Simulation summary

Q: What does DFT-r2SCAN give for TmCo4B (thulium cobalt boride) in P6/mmm, no. 191?
A: The total magnetic moment μ_tot excluding 4f electrons is 4.51 μB per formula unit, the magnetization μ₀M without 4f moments is 0.73 T and the percent spin polarization at the Fermi level excluding 4f moments is -31.